Computed values

Calculations on CrOBr (Pmmn) with r2SCAN+U+rVV10 yield a calculated density of 4.71 g cm⁻³ and a signed distance to the hull of all other phases (positive above) of 59 meV/atom.
Calculations on ZrCr2Al20 (Fd-3m) with r²SCAN yield a cell volume per atom of 15.7 Å3/atom.
With r2SCAN+rVV10, against HSE06's band edges, we obtain for Cu on Bi's site in orthorhombic Bi2Se3 (Pnma) a donor level below the CBM of 0.89 eV, an acceptor transition level relative to the valence band maximum of 0.64 eV, a deepest defect transition level, from the nearer of the VBM and CBM of 0.65 eV, a defect-related photoluminescence (PL) peak energy of 0.47 eV and a classical carrier capture barrier ΔE_b of 0.30 eV.
Calculations on ZrTi2O (Cmmm) with r²SCAN yield a total magnetic moment per atom of 0.00 Bohr magnetons per atom.
Calculations on ScSbS3 (R3m) with HSE06 yield a calculated minimum direct band gap of 1.73 eV.
With r²SCAN, we obtain for the (001) PaSnSb surface (I4/mmm) (remark: on (001), next to Pa and Sb) a dissociation barrier of adsorbed H2 (r2SCAN) of 1.05 eV, a dissociative adsorption barrier of gas-phase H2 (r2SCAN) of 0.896 eV, a H2 dissociated-state energy with the fragments next to each other (r2SCAN meta-GGA) of 0.60 eV and an E_TS for H2 dissociation in r2SCAN of 0.90 eV.
Calculations on NdCu4Ag (F-43m) with r2SCAN+rVV10 (remark: 4f levels left out) yield a calculated band-gap energy of 0.00 eV.
Calculations on Ca7Ir16NbO48 (C2/m) with r²SCAN yield a cell volume per atom of 12.5 Å3/atom.
With HSE06, we obtain for FePO4 (Cmcm) a calculated band-gap energy of 3.45 eV.
Calculations on Ti2WSi2 (P4/mbm) with r²SCAN yield a total magnetic moment per atom of 0.00 Bohr magnetons per atom.
Calculations on TaBSe (R-3m) with r2SCAN+D4 yield an E_f of -0.89 eV per atom.
With r²SCAN, we obtain for Nb2C (Fd-3m) a total magnetic moment per atom of 0.00 Bohr magnetons per atom.
Calculations on the (001) AgV4O10 surface (Cm) with r²SCAN yield a surface energy σ of 0.22 J/m2.
With r2SCAN+rVV10, we obtain for Ca3Bi2Se6 (R-3m) an E_f of -1.46 eV per atom.
Calculations on TaSi (P4/nmm) with r²SCAN yield an E_f of -0.32 eV per atom.
Calculations on NbMoB (Cmcm) with PBEsol yield a calculated density of 8.76 g cm⁻³, a signed distance to the hull of all other phases (positive above) of 41 meV/atom and a DOS at the Fermi level of 0.39 per eV per atom.